Calculated properties

Q: What does harmonic transition-state theory on optB88-vdW//rev-vdW-DF2 give for the reaction Al(iPr-amd)(C2H5)* → Al(C2H5)* + iPr-amd* on Al/Cu-terminated θ-CuAl2(101) (iPr-amd: N,N'-diisopropylacetamidinate) (remark: the same calculation in rev-vdW-DF2 missed its lab check on barriers; a much lower path may exist; DFT didn't follow the whole path)?
A: The log10 of the forward rate coefficient in s⁻¹ at 200 °C is -0.4, the log10 of the forward rate coefficient in s⁻¹ at 300 °C is 1.8, the log10 of the forward rate coefficient in s⁻¹ at 400 °C is 3.4 and the log₁₀(k_−1/s⁻¹), reverse step, per site with θ = 1 for each reacting adsorbate, T = 300 °C is 4.9.

Q: What does RPBE give for C diffusion along the Σ11 (113)[1-10] symmetric tilt grain boundary in bcc Mo (remark: the same calculation in r2SCAN missed its lab check)?
A: The activation energy for migration of interstitial C along [1$\bar{1}$0] is 1.82 eV and the activation energy for migration of interstitial C along [33$\bar{2}$] is 4.00 eV.

Q: What does PBEsol ΔSCF on r²SCAN geometries give for the Va$_{O}$-Ca$_{Ga}$ associate in β-gallium oxide [C2/m, #12] (charge +1, on the Ga site with 4 O at 1.84 to 1.87 Å, the O site with 3 Ga at 1.84 to 1.94 Å and the Ga site with 6 O at 1.94 to 2.07 Å, atom: Ga with 5 O at 1.83 to 2.31 Å, part of the defect) (remark: such values missed their lab check, which had only other elements)?
A: The Ga 2p core-level shift with respect to the site-averaged pristine bulk value is 0.91 eV.

Task: estimate the RPBE//r²SCAN+rVV10 result for the reaction F(g) → F(surface) on initially unpassivated ruthenium (10$\bar{1}$0) surface with fluorine adsorbed to an areal density of 26.2 atoms/nm² (A = 0.92 nm² per surface cell) (remark: r2SCAN+rVV10 missed its lab check; a rebuilt layer, which a real surface needn't reach; its electronic state is in doubt; r2SCAN+rVV10's magnetism here may be an artefact).
Answer: mean ΔE$_{rxn}$ from zero up to this coverage -3.11 eV

Q: What does ωB97X-D3(BJ) give for the gas-phase protolysis SiH2Cl2 + PH3 → PH2SiH2Cl + HCl?
A: The ΔS$_r$(T = 298 K, P = 1 bar) is 1.1 J/(mol K) and the zero-point energy correction to the reaction enthalpy is -3.0 kJ mol⁻¹.

Q: What does DD-RSH-CAM give for Rh$_{Hf}$ in HfZrO$_4$ (HZO) [P2$_1$, #4] (ordered alloy) (remark: less sure for a partly filled d or f shell)?
A: The ε(-2/-1) − E$_v$ is 4.10 eV, the E$_c$ − ε(-2/-1) is 2.62 eV, the ε(-3/-2) − E$_v$ is 5.00 eV and the E$_c$ − ε(-3/-2) is 1.73 eV.

Task: estimate the HSE06 result for interstitial germanium near the interface of a HfO$_2$/SiO$_2$ stack on Si$_{0.75}$Ge$_{0.25}$(001) strained to the Si lattice (1.4 Å into the amorphous SiO2 from interface 4, the lower (001) face of Si0.75Ge0.25 against SiO2, bonded to 3 O at charge +2, bonded to 1 H + 1 O + 2 Si at charge 0) (remark: one site in one model; its depth differs with its charge).
Answer: net spin magnetic moment in charge state +1 1 μ_B, nearest-neighbor distance of the Ge atom, to Si, charge state +1 2.640 angstrom, partial charge of the germanium atom from intrinsic atomic orbitals, charge state +1 0.16 e and Hirshfeld spin on the main spin-bearing atom, Ge, q = +1 0.46 μ_B

Task: estimate the r²SCAN with semicore states result for a Zn atom (bonded to 4 O at 1.92 to 2.13 Å) in a-GaZnO (Ga:Zn = 1:5) (defect-free quenched configuration #4) (remark: such values missed their lab check; a learned potential made the glass).
Answer: ⁶⁷Zn quadrupole coupling C_Q (eQV_zz/h) 20.6 MHz

Task: estimate the rev-vdW-DF2 result for the reaction SiHCl3* → SiHCl2* + Cl* on Si-terminated NbSi2(10-12) precovered with 3.9 CH3O per nm² (1.53 nm² cell) (remark: this method missed its lab check on clean surfaces' barriers; it may split as it lands; the path may rise further; only an estimate, as no saddle converged).
Answer: reaction barrier measured from the adsorbed reactant 0.42 eV

Q: What does PBEsol give for the band of the O-H stretch of OH bonded to Hf and Si (one mode per cell) at the reacting site before the step O-Hf(OMe)3* + H2O → O-Hf(OH)(OMe)2* + MeOH (earlier: Hf(OMe)4 monomer binds at O-H and loses OMe as MeOH) on α-cristobalite SiO2(101) with 4.9 single silanols per nm² (1.6 nm² cell) (remark: not checked against measurements)?
A: The IR band intensity per simulation cell (electric field along the surface normal) is 36 km/mol.

Task: estimate the r2SCAN result for Ag on Al's site in alpha-Al2O3 [R-3c] (net spin 1 μB at charge +1 and 2 μB at charge 0) (remark: this method missed its lab check).
Answer: ε(0/+1) − E$_v$ 0.92 eV and donor ionization energy (0/+1) 6.23 eV

Task: estimate the r2SCAN result for an O atom (bonded to 2 In and 1 Ga; 3.22 Å from the defect) at interstitial H (charge -1; as H on metal; nearest metals In at 1.8 Å, In at 2.2 Å, Ga at 3.0 Å, Zn at 3.6 Å and In at 3.7 Å) in In-Ga-Zn oxide (amorphous, 3:2:1 metal atomic ratio) (remark: not checked against measurements; a learned potential made the glass; usually not the lowest form at this charge; includes a lasting rearrangement of the glass; without the cell's charged background, about 0.2 eV higher per unit of positive charge; with the core hole its sign may differ).
Answer: initial-state oxygen 1s core-electron binding energy minus its mean value in the film without defects 0.04 eV and change in the atom's initial-state O 1s binding energy on introducing the defect 0.06 eV

Task: estimate the detailed balance with unit sticking on RPBE//rev-vdW-DF2 result for AlH$_3$ adsorbed on the Al-terminated NiAl(100) surface (remark: the same calculation in rev-vdW-DF2 missed its lab check on binding energies).
Answer: base-10 logarithm of the desorption rate constant in s⁻¹ at 200 °C -7.5, base-10 logarithm of the desorption rate constant in s⁻¹ at 300 °C -3.3 and base-10 logarithm of the desorption rate constant in s⁻¹ at 400 °C -0.3

Task: estimate the rev-vdW-DF2 result for the reaction Rh(C2H4)2(acac)* → Rh(C2H4)2* + acac* on Rh(111) precovered with 5.1 C2H5 per nm² (1.57 nm² cell, acac: acetylacetonate) (remark: this method missed its lab check on clean surfaces' barriers; DFT didn't follow the whole path).
Answer: reaction barrier measured from the adsorbed reactant 2.69 eV and apparent activation barrier, referenced to the gas-phase reactant 2.00 eV

Q: What does LAK on r²SCAN geometries give for a Zn atom (bonded to 4 O; 3.93 Å from the defect) at an O vacancy holding one H (charge -1; as H on metal; the missing O was bonded to 4 Zn; nearest metals Zn at 1.7 Å, Zn at 1.8 Å, Zn at 1.9 Å, Zn at 2.1 Å and Zn at 3.2 Å) in a-InZnO (In:Zn = 1:5) (remark: such values missed their lab check; a learned potential made the glass; it may ionize in a larger cell; metals trap two of the electrons, and in HSE06 such forms are almost never as stable as charge +1)?
A: The ⁶⁷Zn quadrupole coupling C_Q (eQV_zz/h) is 12.8 MHz.

Q: What does r²SCAN-D4//ωB97X-D3(BJ) give for the reactant complex of the gas-phase abstraction Ru(PhEt)(chd) + F → Ru(cyclo[CH2CHCHCHCHCH])(PhEt) + HF (doublet; PhEt: ethylbenzene, chd: 1,3-cyclohexadiene) (remark: not checked against measurements)?
A: The ΔH(298 K) relative to separated reactants is -258.7 kJ mol⁻¹.

Task: estimate the optB86b-vdW on r²SCAN geometries result for Ga migration by the vacancy mechanism in W2C [P-31m] (on W's site, paired with a vacancy of W) (remark: not checked against measurements; activation energies built on it missed their lab check).
Answer: diffusion barrier along [001] 3.09 eV, upper limit on the migration energy for diffusion in all three dimensions 3.52 eV and highest saddle-point energy for solute jumps, relative to the most stable solute–vacancy pair 2.73 eV

Q: What does PBEsol give for GeTe [R3m] (polar rhombohedral structure, in biaxial tension in (0001), equal strains in the plane, free along its normal) (remark: past the first instability in r2SCAN)?
A: The average in-plane true stress at 12% biaxial strain is 6.41 GPa, the average in-plane true stress at 14% biaxial strain is 6.93 GPa, the average in-plane true stress at 16% biaxial strain is 7.21 GPa and the average in-plane true stress at 18% biaxial strain is 7.17 GPa.

Q: What does HSE06 on r²SCAN geometries give for an O atom (neighbours Ga at 1.85 Å (which has 4 O), Ga at 1.92 Å (4 O), Ga at 1.97 Å (4 O); 1.42 Å from the defect) at an O vacancy (charge +2; the missing O was bonded to 3 Ga; nearest metals Ga at 2.0 Å, Ga at 2.2 Å, Ga at 2.2 Å, Ga at 3.1 Å and Ga at 3.6 Å) in a-GaZnO (Ga:Zn = 5:1) (remark: such values missed their lab check; a learned potential made the glass)?
A: The C_Q(¹⁷O) is 5.39 MHz and the electric-field-gradient (EFG) asymmetry η is 0.72.

Q: What does ωB97X-D3(BJ) give for gaseous WCl5(NHtBu)⁻ (doublet, anion of: (tert-butylamido)pentachlorotungsten)?
A: The largest Cl–W–N bond angle is 175 °.

Q: What does HSE06 on r²SCAN geometries give for an O vacancy with one H 3.5 Å away (charge 0; as H on metal; the missing O was bonded to 3 In; the metals nearest to the vacant site are In at 2.0 Å, In at 2.3 Å, In at 2.5 Å, In at 2.8 Å and Zn at 3.4 Å) in In-Ga-Zn oxide (amorphous, 5:1:6 metal atomic ratio) (remark: not checked against measurements; a learned potential made the glass; it may ionize in a larger cell; this form is never the stable one in HSE06)?
A: The rms EPR linewidth ΔB$_{rms}$ (whole pattern, In, Ga and H hyperfine structure) is 311.4 mT, the square root of the second central moment of the full EPR spectrum due to In, Ga and H hyperfine interactions without the nucleus contributing most is 22.0 mT and the participation ratio (PR) of the spin density as a fraction of a roughly 160-atom cell is 0.046.

Task: estimate the r2SCAN result for a free-standing (10$\bar{1}$1) nanofilm (thickness 0.67 nm) of Ti (titanium) [P6$_3$/mmc, #194] (6 atomic layers thick, both Ti surface layers 0.37 Å above the subsurface layer as cut, current in the [11$\bar{2}$$\bar{3}$] direction at 300 K) (remark: not checked against measurements; magnetic here, unlike the bulk, perhaps spuriously; functionals differ widely on its moments; very sensitive to the Fermi level).
Answer: width-normalised ballistic conductance for a chemical potential shift of -0.2 eV 3.72 G₀/nm, width-normalised ballistic conductance for a chemical potential shift of -0.1 eV 3.34 G₀/nm, width-normalised ballistic conductance for a chemical potential shift of +0.1 eV 1.40 G₀/nm and width-normalised ballistic conductance for a chemical potential shift of +0.2 eV 1.10 G₀/nm

Q: What does ωB97M-V/SMD//B3LYP-D4 give for the aqueous In(OH)$_2$(H$_2$O)-PH$_2$ + OH⁻ reaction (In–P cleavage, InP cluster model) (without additional explicit water molecules, etchant 1 mol L⁻¹, hydrolysis route) (remark: this method missed its lab check; the change with temperature is unreliable; the metal has fewer neighbors than in many solids, so may react far more easily than its film; the metal may hold too few waters; with so few waters the barrier may be far off; ωB97M-V's barriers on metals are below measured ones)?
A: The ΔG‡ at 80 °C (maximum rise in G from the reactants or any prior minimum) is 105.1 kJ mol⁻¹ and the log10 of the Eyring rate constant per bond (s⁻¹) at 80 °C and 1 M etchant is -2.7.

Q: What does r2SCAN give for the Va$_{Ga}$-Si$_{Ga}$ associate in wurtzite gallium nitride [P6$_3$mc, #186] (charge 0, C1 symmetry, local vibrational mode: the 4th highest of 7) (remark: the ground state's spin is unsure; may lie within the host's longitudinal optical band)?
A: The mode kinetic energy fraction on N at 1.80 Å from the defect Si atom (higher value of 2 such neighbors) is 0.23, the kinetic energy distribution (KED) fraction for the Si atom in the defect is 0.17, the fractional contribution to the mode's kinetic energy from the smaller contributor of 2 nitrogen atoms 1.80 Å from the defect's silicon is 0.16, the squared amplitude of the normalized mass-weighted eigenvector on a nearby N atom (larger value of 2 such atoms) is 0.03 and the squared amplitude of the normalized mass-weighted eigenvector on a nearby N atom (smaller value of 2 such atoms) is 0.03.